We ran r²SCAN+SOC + Boltzmann transport with a constant relaxation time on PbNb3S6 in P63/mcm (r2SCAN structure) (remark: the same calculation in r2SCAN missed its lab check on Hall coefficients for a constant mean free path; so anisotropic that a polycrystal's value can lie far from the mean; numerically unsure, as it hardly conducts in one direction) and found that its normal Hall coefficient at 295 K (low field along a, negative for n-type conduction) is 6.49 ×10⁻¹⁰ m³/C, its ordinary part of the weak-field Hall coefficient at 295 K for H//c (RH < 0 if electron-like) is 14.8 ×10⁻¹⁰ m³/C and its direction-averaged initial slope dρ_H/dB of the ordinary Hall resistivity at 295 K (negative if electron-like) is 9.25 ×10⁻¹⁰ m³/C.
When intact adsorbed H2 on Ru(0001) surface with a 1/4 ML p(2×2) oxygen adlayer in hcp hollow sites (0.99 nm⁻² coverage) is calculated with r²SCAN on r²SCAN+rVV10 geometries (remark: partly dissociated, with a bond stretched by over 18%), the post-adsorption work function φ is 5.07 eV.
We ran ωB97M-V//ωB97X-D3(BJ) on gaseous GeCpCl2 (name: dichloro(cyclopentadienyl)germanium) (remark: not checked against measurements) and found that its adiabatic ionisation energy is 7.10 eV.
When wz-GaN:Mg,Hf with 8.33% Mg and 8.33% Hf as percentages of all cation sites ((0001) film, +2% biaxial strain, one Ga40Mg4Hf4N48 SQS) is calculated with LDA (remark: not checked against measurements), the √(C33^D/ρ) is 7.03 km/s.
We ran HSE06 on Ir_i in elemental silicon (charge 0, spin 1/2, about Cs symmetry, nucleus: Si with 4 Si at 2.36 to 2.37 Å, 5.95 Å from the atom with the most spin, mean of 2 alike) (remark: the isotropic part lacks core polarization) and found that its smallest-magnitude principal value of the ²⁹Si hyperfine tensor is -8.48 MHz, its middle principal silicon-29 HFC value by magnitude is -8.79 MHz and its largest-magnitude principal component of A(²⁹Si) is -14.6 MHz.
We ran PBEsol ΔSCF on HSE06 geometries on a Zn atom (bonded to 4 O at 1.89 to 2.14 Å; 2.4 Å from the defect's centre; 6.8 Å into the amorphous InGaZnO4 from the interface) at an O vacancy (charge +2; 6.5 Å into the amorphous InGaZnO4 from the interface) in a stack of amorphous InGaZnO4 with an amorphous HfO2 overlayer (remark: atoms' shifts narrowly missed their lab check; one small model of the interface) and found that its ΔEB(Zn 2p) referenced to the average line position inside the a-InGaZnO4 layer without the defect is 0.86 eV, its ΔE_init(Zn 2p) relative to the mean binding energy inside defect-free a-InGaZnO4 is 1.01 eV and its final-state term in ΔEB(Zn 2p), taking the interior mean of the defect-free amorphous InGaZnO4 as zero is -0.15 eV.
We ran RPBE on r²SCAN geometries on Ag_W in tungsten monocarbide in P-6m2, #187 (chemical-potential range limited by precipitation of the pure elements or by vacancies forming spontaneously, without other compounds as competing phases) (remark: not checked against measurements) and found that its solution energy of Ag under W-rich conditions, relative to bulk Ag is 5.64 eV and its solution energy of Ag under C-rich conditions, relative to bulk Ag is 5.23 eV.
When wz-ZnO:Na,In with 8.33% Na and 8.33% In as percentages of all cation sites (relaxed lattice parameters and positions (zero stress), one Zn40Na4In4O48 SQS, no configurational averaging) is calculated with r²SCAN+rVV10 (remark: this method missed its lab check), the optical dielectric constant normal to the c-axis is 4.50 and the electronic dielectric constant along [0001] is 4.54.
When the reaction Ta(N(CH3)2)5(g) + 3/2 [AlI3]2(g) + 2 H2(g) → Al3Ta(s) + 5 CH3NCH2(g) + 9 HI(g) is calculated with r²SCAN+rVV10//rev-vdW-DF2 (remark: this method missed its lab check, putting depositions too far uphill), the electronic reaction energy ΔEr is 16.56 eV, the Gibbs free energy change at 200 °C for gaseous reactants and products each at 1 bar is 8.51 eV, the Gibbs free energy change at 300 °C for gaseous reactants and products each at 1 bar is 7.08 eV and the Gibbs free energy change at 400 °C for gaseous reactants and products each at 1 bar is 5.65 eV.
We ran ωB97M-V//r²SCAN+rVV10 on the reaction Ru(C5H5)* + H2 → RuH* + CpH on hydroxylated monoclinic ZrO2(-111), with 4.5 bridging OH per nm², carrying the product of O-H* + RuCp2 → O-Ru(C5H5)* + CpH (1.33 nm² cell) (remark: not checked against measurements; a lower path may exist; the precursor's own reaction is doubtful) and found that its barrier height measured from the adsorbed state is 2.41 eV and its transition-state level, with the zero of energy at the separated reactants is 2.30 eV.
We ran r²SCAN-D4/SMD//B3LYP-D4 on the aqueous cleavage of the Ge-O bond of GeH2(SiH3)-OH (a cluster model of SiGe) by OH⁻ (3 added explicit waters, c(etchant) = 1 mol/L, along the associative path) (remark: this method missed its lab check) and found that its complexation free energy at 25 °C (reactant complex minus separated reactants) is 5.5 kJ/mol, its relative Gibbs energy of TS1 (Ge-O bond forming and H transfer, 25 °C, separated reactants taken as zero) is 32.7 kJ/mol, its G_rel of the intermediate (adduct, 25 °C, separated reactants as reference) is 28.4 kJ/mol, its ΔG(TS2, Ge–O cleavage + H transfer) vs. separated reactants at 25 °C is 31.8 kJ/mol and its relative Gibbs energy of the post-reaction complex (25 °C, separated reactants as zero) is 8.2 kJ/mol.
When the reaction Al-O + NH3 → Al-NH2 + H-O of one molecule with one Al-O bond in a-Zr2Al2O7 (local geometry of one site picked for a low-energy final state: 1.79 Å bond from the attacked Al (4 O ligands) to the leaving O (bound to 2 Al and 1 Zr, angles to the bond 112° and 135°)) is calculated with r²SCAN on r²SCAN+rVV10 geometries (remark: barely checked against measurements; a learned potential made the glass; other bonds change too; probably about 0.2 eV too low, to judge by coupled cluster on molecules; the search is unsure in glasses with a metal; the attacked bond doesn't fully break), the E(TS) − E(free molecule) − E(empty glass) is 2.27 eV.